At the HSE06 (partly with r2SCAN force constants) + T-matrix level, oxygen-site hydrogen in wurtzite BeO (in the q = +1 charge state) (remark: not checked against measurements; the defect's scattering is probably a little low; a charged defect's resonance can depend on the cell's size) shows a first (lowest) phonon-scattering resonance frequency, from phase shifts, whether sharp or broad of 6.2 THz. According to PBEsol (partly with r2SCAN force constants) + T-matrix, fluorine at an interstitial site in corundum-type Ga₂O₃ (in the q = -1 charge state) (remark: not checked against measurements; the defect's scattering is probably a little low; a charged defect's resonance can depend on the cell's size) has a first (lowest) phonon-scattering resonance frequency, from phase shifts, whether sharp or broad of 3.9 THz. According to HSE06 (partly with r2SCAN force constants) + T-matrix, Al on Ga's site in wurtzite GaN [P63mc] (neutral) (remark: not checked against measurements) has a first (lowest) phonon-scattering resonance frequency, from phase shifts, whether sharp or broad of 7.5 THz. At the r2SCAN + T-matrix level, arsenic-site oxygen in zincblende InAs [F4̄3m] (in the q = +1 charge state) (remark: not checked against measurements; the defect's scattering is probably a little low; a charged defect's resonance can depend on the cell's size; the host's gap nearly or wholly closes in this functional; rough, as an atom is too loosely held to be harmonic) shows a first (lowest) phonon-scattering resonance frequency, from phase shifts, whether sharp or broad of 0.66 THz. According to HSE06 (partly with r2SCAN force constants) + T-matrix, Cu on Al's site in zinc-blende AlP [F-43m] (charge -2) (remark: not checked against measurements; the defect's scattering is probably a little low; a charged defect's resonance can depend on the cell's size) has a first (lowest) phonon-scattering resonance frequency, from phase shifts, whether sharp or broad of 2.8 THz. At the r2SCAN + T-matrix level, Rh on Al's site in α-Al2O3 [R-3c] (neutral) (remark: not checked against measurements) shows a first (lowest) phonon-scattering resonance frequency, from phase shifts, whether sharp or broad of 9.0 THz. According to PBEsol (partly with r2SCAN force constants) + T-matrix, titanium at an interstitial site in cubic GaAs (charge state +1, 3 unpaired electrons) (remark: not checked against measurements; the defect's scattering is probably a little low; a charged defect's resonance can depend on the cell's size; leaves out scattering by the defect's spin or reorientation) has a first (lowest) phonon-scattering resonance frequency, from phase shifts, whether sharp or broad of 2.0 THz. According to r2SCAN + T-matrix, carbon-site phosphorus in 4H-SiC [P6₃mc] (4H phase, carbon k position, net charge +1 on the defect) (remark: not checked against measurements; the defect's scattering is probably a little low; a charged defect's resonance can depend on the cell's size) has a first (lowest) phonon-scattering resonance frequency, from phase shifts, whether sharp or broad of 7.7 THz. According to r2SCAN + T-matrix, a substitutional rhodium dopant in diamond cubic Si [Fd3̄m] (in the q = +1 charge state) (remark: not checked against measurements) has a first (lowest) phonon-scattering resonance frequency, from phase shifts, whether sharp or broad of 2.7 THz. At the HSE06 (partly with r2SCAN force constants) + T-matrix level, lithium at an interstitial site in rhombohedral GaInZnO₄ [R3m] (ordered approximant, net defect charge +1 e) (remark: not checked against measurements; the defect's scattering is probably a little low; a charged defect's resonance can depend on the cell's size; the real, disordered material conducts heat much less well) shows a first (lowest) phonon-scattering resonance frequency, from phase shifts, whether sharp or broad of 4.1 THz. At the PBEsol (partly with r2SCAN force constants) + T-matrix level, phosphorus at an interstitial site in cubic BAs (in the q = +1 charge state) (remark: not checked against measurements; from a small supercell, whose images affect the defect strongly) shows a first (lowest) phonon-scattering resonance frequency, from phase shifts, whether sharp or broad of 1.9 THz. According to HSE06 (partly with r2SCAN force constants) + T-matrix, Fe on Sn's site in rutile SnO2 [P42/mnm] (charge -1, 5 unpaired electrons) (remark: not checked against measurements; the defect's scattering is probably a little low; a charged defect's resonance can depend on the cell's size; leaves out scattering by the defect's spin or reorientation) has a first (lowest) phonon-scattering resonance frequency, from phase shifts, whether sharp or broad of 4.2 THz. At the HSE06 (partly with r2SCAN force constants) + T-matrix level, silicon-site antimony in β-Si₃N₄ (charge state -1, Sb relaxed off-center, resembling an interstitial–vacancy pair) (remark: not checked against measurements; the defect's scattering is probably a little low; a charged defect's resonance can depend on the cell's size; this method makes the pure crystal's conductivity far too high) shows a first (lowest) phonon-scattering resonance frequency, from phase shifts, whether sharp or broad of 3.3 THz. According to HSE06 (partly with r2SCAN force constants) + T-matrix, indium-site potassium in zincblende InP (relaxed off-site K configuration, -2 charge state) (remark: not checked against measurements; the defect's scattering is probably a little low; a charged defect's resonance can depend on the cell's size) has a first (lowest) phonon-scattering resonance frequency, from phase shifts, whether sharp or broad of 1.5 THz. At the PBEsol (partly with r2SCAN force constants) + T-matrix level, Mn on Mg's site in MgO [Fm-3m] (charge +2, 3 unpaired electrons) (remark: not checked against measurements; the defect's scattering is probably a little low; a charged defect's resonance can depend on the cell's size; leaves out scattering by the defect's spin or reorientation) shows a first (lowest) phonon-scattering resonance frequency, from phase shifts, whether sharp or broad of 11 THz. At the HSE06 (partly with r2SCAN force constants) + T-matrix level, Ni on Al's site in wurtzite AlN [P63mc] (neutral, 3 unpaired electrons) (remark: not checked against measurements; leaves out scattering by the defect's spin or reorientation) shows a first (lowest) phonon-scattering resonance frequency, from phase shifts, whether sharp or broad of 5.9 THz.